Simulation summary

| Formula | Space group | System | Method | Remark | Result | expt. |
|---|---|---|---|---|---|---|
| Mo2V7 (100) surface | C2/m | thickness t = 4.5 Å | DFT-PBEsol | - | vacuum work function 3.8 eV | - |
| Bi2PtSr6 | P-62m | - | DFT-HSE06 | doubtful: it includes the strain energy of another functional's geometry | E_f -0.8 eV/atom | - |
| Tl2RbCsI4 | P2/m | Hg_Tl defect (site 1 of 2), substitution level 1/8 | CAM-B3LYP | doubtful | calculated largest spacing between adjacent energy levels near the Fermi level 3.318 eV | - |
| Al4ScLa | Pmma | Si_Al defect (site 1 of 3), substitution level 1/16 | DFT-PBEsol | - | N(E) within ~0.4 eV of EF 0.539 states/eV per atom | - |
| In2Ti5Sb (100) surface | I4/mmm | thickness t = 4.1 Å | DFT-r2SCAN | - | calculated bandgap 0.0 eV | - |
| ordered Ga0.375Al0.625As | Pmm2 | Ge_Ga defect (site 2 of 2), substitution level 1/6 | DFT-HSE06 | - | calculated largest spacing between adjacent energy levels near the Fermi level 1.350 eV; calculated energy gap between occupied and unoccupied states 0.000 eV | - |
| Nb8V2Mo | - | (100) film, about 8 Å thick (on the ordered crystal's own axes) | DFT-PBEsol | - | calculated bandgap 0.0 eV | - |
| Y8MgS4 | C2/m | neutral Mg_Y defect (site 1 of 2), 26 atoms per supercell, pure elements as reference | DFT-HSE06 | doubtful: it includes the strain energy of another functional's geometry | energy of formation 1.5 eV | - |
| PbSnZn4Ge2As8 | C2 | - | DFT-PBEsol | - | ρ 5.755 g/cm3; ⟨dNN⟩ 2.466 Å; lattice parameter a 8.160 Å; lattice constant b 11.54 Å; unit-cell edge length c 8.164 Å; conventional-cell β 90.03 degrees | - |
| InYb2Ge2 | P4/mbm | Cd_In defect, substitution level 1/6 | SOGGA | doubtful | N(E) within ~0.4 eV of EF 0.457 states/eV per atom | - |
| CaMgSb2 | - | (100) film, about 9 Å thick ({100} on the underlying tetragonal axes), with Cd for the outermost Mg | DFT-PBEsol | - | IP 4.0 eV | - |
| IrMo (110) surface | P4/mmm | thickness t = 9.7 Å | DFT (LDA) | - | vacuum work function 4.9 eV | - |
| CrMo2VN4 (11-20) surface | P3m1 | thickness t = 6.9 Å | DFT-r2SCAN | - | N(E) within ~0.2 eV of EF 0.610 states/eV per atom | - |
| PdIr2Y4 (10-11) surface | R-3m | thickness t = 8.2 Å | r2SCAN+SOC | - | N(E) within ~0.2 eV of EF 0.783 states/eV per atom | - |
| HfSc3Mg2 | P4/mmm | - | DFT-HSE06 | - | N(E) within ~0.4 eV of EF 0.682 states/eV per atom | - |
| Bi2BaO6 (010) surface | Fddd | thickness t = 6.1 Å | MACE-MPA-0 (machine-learned potential) | - | surface energy per unit area 0.6 J/m² | - |
| vacancy-ordered double perovskite Rb2SnBr6 | Fm-3m | - | DFT-r2SCAN | - | E_f -1.5 eV/atom | - |
| Zr2BiAs | P63/mmc | In substituting for Bi, 1 in 8 | EV93 | - | N(E) within ~0.4 eV of EF 0.469 states/eV per atom | - |
| SnMgO2 | Ama2 | N_O defect (next to 1 Mg and 3 Sn), substitution level 1/16 | DFT-HSE06 | - | lattice parameter a 8.108 Å; lattice constant b 7.408 Å; unit-cell edge length c 9.308 Å; mean dopant–neighbour distance over the 4 closest atoms 2.098 Å; volume change per atom 0.548 % | - |
| SnSr2O4 | P42/ncm | Mo_Sn defect, substitution level 1/4 | DFT-r2SCAN | - | net μ_spin per cell 2 μB | - |
| Ti5O | C2/c | neutral Va_O defect, 36-atom simulation cell, Ti-rich chemical potentials | SevenNet-l3i5 (machine-learned potential) | - | energy of formation -0.4 eV | - |
| GaIn2P2As | Cm | - | HSE03 | - | calculated smallest direct gap 1.036 eV | - |
| Al3PAsSb | C222 | - | AM05 | doubtful: it includes the strain energy of another functional's geometry | E_f -0.3 eV/atom | - |
| ScV2B6 | P6/mmm | (10-10) surface, 4.5 Å film | DFT-r2SCAN | - | surface energy per unit area 4.2 J/m² | - |
| AgHgS | C2/m | - | DFT-r2SCAN | - | bulk modulus B0 27 GPa | - |
| CuPt2 | R-3m | - | DFT-r2SCAN | - | lattice parameter a 2.710 Å; unit-cell edge length c 20.17 Å; ρ 17.62 g/cm3; ⟨dNN⟩ 2.637 Å; closest atom–atom distance 2.637 Å | - |
| Ga8N7P | Cm | neutral N vacancy (site 4 of 5), 32-atom cell, from the pure elements | DFT (LDA) | doubtful: it includes the strain energy of another functional's geometry | energy of formation 3.3 eV | - |
| Ni2B | I4/mcm | Ge_Ni defect, substitution level 1/16 | HSE12s | - | N(E) within ~0.4 eV of EF 0.292 states/eV per atom | - |
| ordered GaP0.6As0.4 (010) surface | Imm2 | thickness t = 9.8 Å | DFT (LDA) | - | calculated smallest direct gap 1.479 eV | GaP0.6As0.4 (alloy, F-43m): smallest direct gap = 2.16 eV (polycrystal, 1e+17 carriers per cm³, 300 K, electroreflectance) |
| PdPtCo2Si2 | P4mm | - | OFR2 | doubtful: it includes the strain energy of another functional's geometry | E_f -0.5 eV/atom | - |
| Sn3AuSb | P21/c | - | DFT-PBEsol | without LO-TO splitting | ω_max(Γ) 157 1/cm | - |
| NbTiSc2Ge2 (001) surface | P-4m2 | thickness t = 14.6 Å | DFT (LDA) | - | vacuum work function 3.2 eV | - |